Calculated properties

Zn5In2Te8 [I-4m2] by r2SCAN+rVV10 and r2SCAN (remark: signs depend on the cell's orientation) → piezoelectric stress coefficient e15 0.01 C m⁻², piezoelectric stress coefficient e31 -0.02 C m⁻²
TmHg [Pm-3m] by r²SCAN → Raman efficiency of the strongest peak 0 ×10⁻⁹ per cm per sr, spectrally integrated Raman efficiency (all bands) 0 ×10⁻⁹ per cm per sr